Simulation summary

* ordered NbW$_{0.8}$Mo$_{0.2}$ [P4/mmm]: PBEsol+DMFT max. long-lived d moment (PM state) 0.065 Bohr magnetons, largest instantaneous d-shell magnetic moment 1.750 Bohr magnetons, effective mass enhancement 1.047